{"compound": "Fe8Al", "space_group": "I4/mmm, no. 139", "system": "Co replacing Fe (next to 1 Al and 13 Fe), 1 in every 24 substituted", "method": "HSE06", "density of states within about 0.4 eV of the Fermi energy [states/eV per atom]": 0.367, "spin polarization P close to the Fermi level [%]": -42.78, "total spin moment m_s of the cell [Bohr magnetons]": 66.18, "largest atomic spin magnetic moment [Bohr magnetons]": 3.040}
{"compound": "MgBi4O8", "space_group": "P-1", "system": "neutral Bi vacancy (site 2 of 3), 26-atom cell", "method": "PBEsol", "remark": "doubtful", "computed widest gap in the density of states around E_F [eV]": 0.333}
{"compound": "CaNb2Ru3", "space_group": "P4/mmm", "system": "W substituting for Nb, 1 in 8", "method": "HSE06", "density of states within about 0.4 eV of the Fermi energy [states/eV per atom]": 0.484}
{"compound": "La3Y2LuO9", "space_group": "P3m1, no. 156", "system": "N replacing O (next to 2 La, 1 Lu and 1 Y), 3.7% N doping", "method": "DD-RSH-CAM", "computed widest gap in the density of states around E_F [eV]": 4.325, "computed gap between the highest occupied and lowest unoccupied levels [eV]": 4.325, "total spin moment m_s of the cell [Bohr magnetons]": 1, "largest atomic spin magnetic moment [Bohr magnetons]": 0.796}
{"compound": "CaWO4", "space_group": "C2/c, no. 15", "system": "Lu replacing Ca, 1 in every 4 substituted", "method": "r²SCAN", "substitution energy [eV]": 0.36}
{"compound": "MoRh2", "space_group": "Pnma, no. 62", "system": "Pt replacing Rh (site 1 of 2), 1 in every 16 substituted", "method": "PBEsol", "substitution energy [eV]": -0.18}
{"compound": "Mg2Ti4CN", "space_group": "P-3m1, no. 164", "system": "P replacing C, 1 in every 4 substituted", "method": "HSE06", "density of states within about 0.4 eV of the Fermi energy [states/eV per atom]": 0.435}
{"compound": "Co3Ni5", "space_group": "Pmm2, no. 25", "system": "neutral Co-on-Ni antisite (site 4 of 5), 32-atom supercell, Co-rich conditions", "method": "r2SCAN+rVV10", "remark": "doubtful: it includes the strain energy of another functional's geometry", "E_form [eV]": -0.13}